Simulation summary

GeSi₃ (P4̄m2, tetragonal), Ta interstitial defect (Taᵢ), atomically ordered alloy, each species in equilibrium with its pure elemental phase by rev-vdW-DF2 with HSE06 band edges (remark: a lower state may be missing; not checked against measurements) → energy of defect formation with the Fermi level at the gap centre 3.05 eV, most stable charge state with the Fermi level at midgap 1 e
HfZrO4 (Cmmm), W on Hf's site, with the pure elements as reservoirs by r2SCAN with HSE06 band edges (remark: not checked against measurements) → energy of defect formation with the Fermi level at the gap centre 4.58 eV, most stable charge state with the Fermi level at midgap 2 e
rutile (TiO₂), substitutional Ge impurity at the Ti site (Ge_Ti), Δμi = 0 for all elements, relative to the elemental phases by HSE06 (remark: a hybrid suits this metal reservoir poorly; not checked against measurements) → energy of defect formation with the Fermi level at the gap centre 4.71 eV, most stable charge state with the Fermi level at midgap 0.00 e, defect formation energy at the valence band maximum (q = +2) 3.96 eV, defect formation energy at the valence band maximum (q = 0) 4.71 eV
Zn₇MgSe₈ (F4̄3m, cubic), substitutional Ti impurity at the Mg site (Ti_Mg), atomically ordered alloy, each species in equilibrium with its pure elemental phase by rev-vdW-DF2 with HSE06 band edges (remark: not checked against measurements) → energy of defect formation with the Fermi level at the gap centre 1.14 eV, most stable charge state with the Fermi level at midgap 1 e
bixbyite In₂O₃, substitutional Hf impurity at the In site (Hf_In), Wyckoff 24d, CN = 6 (O), d_avg = 2.19 Å, μi = μi(elemental phase) by HSE06 (remark: a hybrid suits this metal reservoir poorly; not checked against measurements) → energy of defect formation with the Fermi level at the gap centre -6.93 eV, most stable charge state with the Fermi level at midgap 1 e, defect formation energy at the valence band maximum (q = +1) -8.23 eV
CuAu-I AlGaAs₂, K interstitial defect (Kᵢ), atomically ordered alloy, each species in equilibrium with its pure elemental phase by r2SCAN with HSE06 band edges (remark: a lower state may be missing; not checked against measurements) → energy of defect formation with the Fermi level at the gap centre 2.60 eV, most stable charge state with the Fermi level at midgap 1 e
GeAsSe (Pnna, orthorhombic), B interstitial defect (Bᵢ), Δμi = 0 for all elements, relative to the elemental phases by r2SCAN+rVV10 with HSE06 band edges (remark: a lower state may be missing; the guest may have taken a host atom's site; not checked against measurements) → energy of defect formation with the Fermi level at the gap centre 2.09 eV, most stable charge state with the Fermi level at midgap 1 e
trigonal YOF, substitutional As impurity at the Y site (As_Y), Δμi = 0 for all elements, relative to the elemental phases by r2SCAN with HSE06 band edges (remark: not checked against measurements) → energy of defect formation with the Fermi level at the gap centre 7.89 eV, most stable charge state with the Fermi level at midgap 0.00 e
zinc-blende GaSb (F-43m), Co on Ga's site, with the pure elements as reservoirs by rev-vdW-DF2 with HSE06 band edges (remark: an unsure finite-size correction; not checked against measurements) → energy of defect formation with the Fermi level at the gap centre 1.38 eV, most stable charge state with the Fermi level at midgap -1 e
cubic Sc2O3 (Ia-3), interstitial Al, with the pure elements as reservoirs by r2SCAN with HSE06 band edges (remark: a lower state may be missing; an unsure finite-size correction; not checked against measurements) → energy of defect formation with the Fermi level at the gap centre -0.02 eV, most stable charge state with the Fermi level at midgap 3 e
diamond-cubic Ge, substitutional Fe (Fe_Ge), Δμi = 0 for all elements, relative to the elemental phases by r2SCAN with HSE06 band edges (remark: an unsure finite-size correction; not checked against measurements) → energy of defect formation with the Fermi level at the gap centre 1.91 eV, most stable charge state with the Fermi level at midgap -1 e
wurtzite BeO, substitutional Sb impurity at the Be site (Sb_Be), Δμi = 0 for all elements, relative to the elemental phases by rev-vdW-DF2 with HSE06 band edges (remark: not converged with the cell's size; not checked against measurements) → energy of defect formation with the Fermi level at the gap centre 10.85 eV, most stable charge state with the Fermi level at midgap 1 e
alpha-quartz SiO2 (P3221), Sb on Si's site, with the pure elements as reservoirs by r2SCAN with HSE06 band edges (remark: not converged with the cell's size; not checked against measurements) → energy of defect formation with the Fermi level at the gap centre 7.01 eV, most stable charge state with the Fermi level at midgap 0.00 e
4H-SiC, O interstitial defect (Oᵢ), Δμi = 0 for all elements, relative to the elemental phases by r2SCAN with HSE06 band edges (remark: a lower state may be missing; not checked against measurements) → energy of defect formation with the Fermi level at the gap centre 1.21 eV, most stable charge state with the Fermi level at midgap 0.00 e
A-type La₂O₃, F interstitial defect (Fᵢ), Δμi = 0 for all elements, relative to the elemental phases by rev-vdW-DF2 with HSE06 band edges (remark: a lower state may be missing; not checked against measurements) → energy of defect formation with the Fermi level at the gap centre -3.46 eV, most stable charge state with the Fermi level at midgap -1 e
ferroelectric TaLiO₃ (R3c, rhombohedral), substitutional Zr impurity at the Li site (Zr_Li), Δμi = 0 for all elements, relative to the elemental phases by r2SCAN with HSE06 band edges (remark: not checked against measurements) → energy of defect formation with the Fermi level at the gap centre -4.50 eV, most stable charge state with the Fermi level at midgap 3 e
cubic AlP, substitutional Si impurity at the P site (Si_P), Δμi = 0 for all elements, relative to the elemental phases by rev-vdW-DF2 with HSE06 band edges (remark: not checked against measurements) → energy of defect formation with the Fermi level at the gap centre 2.56 eV, most stable charge state with the Fermi level at midgap -1 e
2H-WS₂, substitutional Ta impurity at the W site (Ta_W), Δμi = 0 for all elements, relative to the elemental phases by r2SCAN+rVV10 with HSE06 band edges (remark: not checked against measurements) → energy of defect formation with the Fermi level at the gap centre -1.45 eV, most stable charge state with the Fermi level at midgap -1 e
2H-WSe₂ (P6₃/mmc, hexagonal), P interstitial defect (Pᵢ), Δμi = 0 for all elements, relative to the elemental phases by rev-vdW-DF2 with HSE06 band edges (remark: a lower state may be missing; not checked against measurements) → energy of defect formation with the Fermi level at the gap centre 2.51 eV, most stable charge state with the Fermi level at midgap -1 e
rhombohedral Sb₂Te₃ (R3̄m, rhombohedral), substitutional Cu impurity at the Sb site (Cu_Sb), Δμi = 0 for all elements, relative to the elemental phases by rev-vdW-DF2 with HSE06 band edges (remark: an unsure finite-size correction; not checked against measurements) → energy of defect formation with the Fermi level at the gap centre 0.21 eV, most stable charge state with the Fermi level at midgap -2 e
cubic AlSb, substitutional Ge impurity at the Al site (Ge_Al), Δμi = 0 for all elements, relative to the elemental phases by HSE06 (remark: not checked against measurements) → energy of defect formation with the Fermi level at the gap centre 1.28 eV, most stable charge state with the Fermi level at midgap 1 e, defect formation energy at the valence band maximum (q = +1) 0.40 eV, defect formation energy at the valence band maximum (q = 0) 1.59 eV, defect formation energy at the valence band maximum (q = -1) 3.13 eV
zinc-blende CdS, substitutional Er impurity at the Cd site (Er_Cd), Δμi = 0 for all elements, relative to the elemental phases by r2SCAN with HSE06 band edges (remark: the guest's 4f shell is frozen; not checked against measurements) → energy of defect formation with the Fermi level at the gap centre -3.39 eV, most stable charge state with the Fermi level at midgap 1 e
HfSiO₄ (I4₁/amd, tetragonal), substitutional As impurity at the Si site (As_Si), Δμi = 0 for all elements, relative to the elemental phases by HSE06 (remark: not checked against measurements) → energy of defect formation with the Fermi level at the gap centre 6.00 eV, most stable charge state with the Fermi level at midgap 1 e, defect formation energy at the valence band maximum (q = +1) 2.39 eV, defect formation energy at the valence band maximum (q = -1) 11.36 eV
α-quartz GeO₂ (P3₁21, trigonal), C interstitial defect (Cᵢ), Δμi = 0 for all elements, relative to the elemental phases by rev-vdW-DF2 with HSE06 band edges (remark: a lower state may be missing; not checked against measurements) → energy of defect formation with the Fermi level at the gap centre 2.63 eV, most stable charge state with the Fermi level at midgap 2 e
romarchite (SnO), substitutional vanadium impurity at the Sn site, Δμi = 0 for all elements, relative to the elemental phases by rev-vdW-DF2 with HSE06 band edges (remark: an unsure finite-size correction; not checked against measurements) → energy of defect formation with the Fermi level at the gap centre 0.04 eV, most stable charge state with the Fermi level at midgap 1 e
Al₇InN₈ (Cm, monoclinic), substitutional C impurity at the Al site (C_Al), ordered alloy, Wyckoff position 4b coordinated by 4 N atoms at 1.89 Å on average, using elemental reservoirs by r2SCAN with HSE06 band edges (remark: not checked against measurements) → energy of defect formation with the Fermi level at the gap centre 6.43 eV, most stable charge state with the Fermi level at midgap 1 e
α-GeTe, substitutional Si impurity at the Te site (Si_Te), Δμi = 0 for all elements, relative to the elemental phases by HSE06 (remark: not checked against measurements) → energy of defect formation with the Fermi level at the gap centre 1.09 eV, most stable charge state with the Fermi level at midgap -2 e, defect formation energy at the valence band maximum (q = -2) 1.82 eV
Si2ON2 (Cmc21), interstitial B, with the pure elements as reservoirs by rev-vdW-DF2 with HSE06 band edges (remark: a lower state may be missing; not checked against measurements) → energy of defect formation with the Fermi level at the gap centre 4.04 eV, most stable charge state with the Fermi level at midgap -1 e
1T-HfS₂, substitutional Zn impurity at the Hf site (Zn_Hf), Δμi = 0 for all elements, relative to the elemental phases by rev-vdW-DF2 with HSE06 band edges (remark: not checked against measurements) → energy of defect formation with the Fermi level at the gap centre 4.64 eV, most stable charge state with the Fermi level at midgap -2 e
zinc-blende InP, substitutional Ga impurity at the In site (Ga_In), Δμi = 0 for all elements, relative to the elemental phases by r2SCAN+rVV10 with HSE06 band edges (remark: not checked against measurements) → energy of defect formation with the Fermi level at the gap centre -0.15 eV, most stable charge state with the Fermi level at midgap 0.00 e
As₂Se₃ (C2/m, monoclinic), substitutional La impurity at the As site (La_As), at the 4i position with 3 Se nearest neighbours, average bond length 2.47 Å, with elemental reservoirs by HSE06 (remark: a hybrid suits this metal reservoir poorly; not checked against measurements) → energy of defect formation with the Fermi level at the gap centre -5.06 eV, most stable charge state with the Fermi level at midgap 0.00 e, defect formation energy at the valence band maximum (q = 0) -5.06 eV
diamond cubic Si (Fd3̄m, cubic), substitutional Co (Co_Si), Δμi = 0 for all elements, relative to the elemental phases by HSE06 (remark: a hybrid suits this metal reservoir poorly; not checked against measurements) → energy of defect formation with the Fermi level at the gap centre 2.10 eV, most stable charge state with the Fermi level at midgap 0.00 e, defect formation energy at the valence band maximum (q = +1) 1.97 eV, defect formation energy at the valence band maximum (q = 0) 2.10 eV, defect formation energy at the valence band maximum (q = -1) 2.87 eV